Computed values

DFT-r2SCAN predicts that a Cu_Si center in A15 Mo₃Si (1/8 substitution) has a DOS near E_F (about ±0.4 eV) of 0.451 states/eV per atom.